Simulation summary

Formula; Symmetry; Method; Remark; Magnetic moment [μB/atom]
A-site-ordered perovskite CaCu3O12Ru4; -; r²SCAN; -; 0.25
RuTe3V; P2_1/m; r2SCAN+rVV10; -; 0.00
Ga2Mn5Si; I4/mmm; r²SCAN; the magnetic order is undecided; 0.84
MgInGaO4; R3m; r²SCAN; -; 0.00
Co2Ge3Sc3; Cmcm; r²SCAN; -; 0.00
calcium-ferrite-type CaGa2O4; Pnma; r²SCAN; -; 0.00
Ca2LaPt2; R-3; r²SCAN; -; 0.00
Hf4C3Sb; P63/mmc; r²SCAN; -; 0.00
Ba3FeNb2O9; P-3m1; r²SCAN; the magnetic order is undecided; 0.27
MnNi5; Cmmm; r²SCAN; -; 1.17
SrV4O8; P21/c; r2SCAN+U; -; 0.46
CN3Ti4; R-3m; r²SCAN; -; 0.00
MoO3Y; Pnma; r2SCAN+U; -; 0.00
KLiS; P4/nmm; r2SCAN+rVV10; -; 0.00
As2HfNi4; P4_2/mnm; r²SCAN; -; 0.00
La2O5Sr2; Cmce; r²SCAN; -; 0.00
Ruddlesden-Popper Ba2SnO4; I4/mmm; r²SCAN; -; 0.00
Fe3IrSi4; R3; r²SCAN; the magnetic order is undecided; 0.00
KNaTe; Pnma; r2SCAN+rVV10; -; 0.00
Ba2Cl2Te; Pnma; r²SCAN; -; 0.00
Ca2Sn3Zn; P6_3/mmc; r²SCAN; -; 0.00
GeO6Se2; P2_1/c; r²SCAN; -; 0.00
K3Mn2O8; R-3m; r2SCAN+U; the magnetic order is undecided; 0.08
Te2V; C2/m; r2SCAN+rVV10; the magnetic order is undecided; 0.43
CaFeLaO6Sb; P1; r2SCAN+U; -; 0.00
KZrS2F; Pnma; r2SCAN+rVV10; -; 0.00
HfOS; P2_13; r2SCAN+rVV10; -; 0.00
CrFeP; Pnma; r²SCAN; -; 0.00
HfN; P6_3/mmc; r²SCAN; -; 0.00
GeSmTi; I4/mmm; r²SCAN; 4f moments left out; 0.65
C14H12N4S2F2; P-1; HSE06+D3; -; 0.00
HfP2S6; Fdd2; r²SCAN; -; 0.00